crystal & symmetry & case & theory & remark & highest optical phonon frequency at Γ [cm⁻¹] \\
\hline
Au$_2$InSb & R$\bar{3}$m & - & r2SCAN & without LO-TO splitting & 118 \\
BaCaSr4In2O2 & I4/mmm & - & r2SCAN & without LO-TO splitting & 303 \\
Mo$_5$Nb$_2$Ta & I4/mmm & -1.5% biaxial strain in the (001) plane & PET-OMat-S (machine-learned potential) & without LO-TO splitting & 255 \\
Ga3Al2N4Sb & R3m & - & PBEsol & without LO-TO splitting & 768 \\